Q: What does DFT-HSE06 give for Al$_{2}$CdSiP$_{4}$ [Pc]?
A: The theoretical least direct gap is 2.22 eV and the theoretical band gap with spin-orbit coupling is 2.15 eV.

Q: What does r2SCAN+DMFT on the frontier bands at 600 K, paramagnetic give for Cs2VSe3 [C2/m] (bands: r2scan, kelvin: 600)?
A: The paramagnet's lasting local moment along one axis by DMFT on the frontier bands is 0.0 μB.

Q: What does DFT-r2SCAN give for a neutral S vacancy defect (Vac$_\text{S}$) in CuLa$_{3}$S$_{5}$ [Pnma] (under sulfur-rich conditions)?
A: The formation energy is 3.36 eV.

Task: estimate the DFT-HSE06 result for MgSnP2 [P-4m2].
Answer: theoretical least direct gap 1.43 eV and theoretical band gap with spin-orbit coupling 1.41 eV